Computed values

At the r2SCAN meta-GGA level, HgBiAsSe (space group R3m, no. 160) shows a formation energy of 0.0 eV per atom.